DFT results

At the r2SCAN+U level, Sr3NiO4 (C2/m) (no spin) shows a ρ of 5.39 g/cm^3.